First-principles data

Within r2SCAN, samarium pyrogermanate (space group C2/m, no. 12) is found to have a bulk modulus of 122 GPa. Within r2SCAN, CuAuAl2O4 (space group P-6m2, no. 187) is found to have a bulk modulus of 192 GPa. Cu4CdSi2S7 (space group Cc) was studied in r2SCAN, where its bulk modulus equals 81 GPa. Y2Ti3O8Cl2 (space group Pbcn, no. 60) was studied in r2SCAN, where its bulk modulus equals 93 GPa. Ca2LaIr (space group Cmcm, no. 63) was studied in r2SCAN+rVV10, where its bulk modulus equals 31 GPa. Within r2SCAN+rVV10, Hf2Te3 (space group R-3) is found to have a bulk modulus of 62 GPa. Within r2SCAN+U, Ba8V7O22 (space group C2/m, no. 12) is found to have a bulk modulus of 96 GPa. Within r2SCAN, LaMo2O6 (space group P-31m, no. 162) is found to have a bulk modulus of 143 GPa. Within r2SCAN, Sr2Zn3 (space group Immm) is found to have a bulk modulus of 32 GPa. Within r2SCAN, MnCoSi2 (space group P2_1, no. 4) is found to have a bulk modulus of 207 GPa. Within r2SCAN, Zr5ZnSb2 (space group I4/mcm, no. 140) is found to have a bulk modulus of 117 GPa. MnAu8 (space group I4/mmm) was studied in r2SCAN, where its bulk modulus equals 147 GPa. Within r2SCAN, PdAu3 (space group I4/mmm, no. 139) is found to have a bulk modulus of 161 GPa. NaTl3S2 (space group Pmc2_1, no. 26) was studied in r2SCAN+rVV10, where its bulk modulus equals 22 GPa. PbZnF6 (space group R-3, no. 148) was studied in r2SCAN+rVV10, where its bulk modulus equals 37 GPa. Within r2SCAN+U+rVV10, InCrTeO6 (space group P-31c, no. 163) is found to have a bulk modulus of 181 GPa. Within r2SCAN+rVV10, chalcopyrite silver indium selenide (space group I-42d, no. 122) is found to have a bulk modulus of 54 GPa. Experiment gives AgInSe2 (I-42d) a bulk modulus of 42 GPa (chalcopyrite). Zr2TiN2 (space group C2/m, no. 12) was studied in r2SCAN+rVV10, where its bulk modulus equals 207 GPa. Within PBEsol, Hf6CN2 (space group P-31m, no. 162) is found to have a bulk modulus of 168 GPa. Within r2SCAN, Mn3Al (space group Fm-3m, no. 225) is found to have a bulk modulus of 91 GPa. Bi2GeSe4 (space group R-3m, no. 166) was studied in r2SCAN+rVV10, where its bulk modulus equals 38 GPa. LuMn2Ge2 (space group I4/mmm) was studied in r2SCAN, where its bulk modulus equals 82 GPa. Within r2SCAN, Sc5N4 (space group R-3m, no. 166) is found to have a bulk modulus of 154 GPa. Within r2SCAN, TiW7 (space group Im-3m, no. 229) is found to have a bulk modulus of 295 GPa.